Simulation summary

crystal, symmetry, case, functional, remark, relative energy vs. the C2/m polymorph [meV/atom]
α-Ga2O3, R-3c, -, r2SCAN+D3(BJ)-ATM, -, 11.79
AgBO₂, No. 15, -, LDA, doubtful: it includes the strain energy of another functional's geometry, -5.27
As₂Mo, No. 12, started as C2, MS0, doubtful: it includes the strain energy of another functional's geometry, 0.01
AlO₄W, No. 65, -, PET-OMAD-S (machine-learned potential), -, 21.18
SSeSi, No. 46, -, SevenNet-0+D3(BJ) (machine-learned potential), -, 7.51
GaNbO₄, No. 30, -, optPBE-vdW, -, 19.92
CsBeAs, P4/nmm, -, HSE06, doubtful: it includes the strain energy of another functional's geometry, 149.0
AgBiO₂, No. 11, -, PBEsol+D3(BJ), doubtful: it includes the strain energy of another functional's geometry, -47.46
AlNbO₄, No. 13, -, B3PW91, doubtful: it includes the strain energy of another functional's geometry, 41.79
LiO, No. 62, -, LDA, doubtful: it includes the strain energy of another functional's geometry, -15.21